Calculated properties

1. monoclinic AlNbO4 in C2/m: HSE06 computed band gap 5.08 eV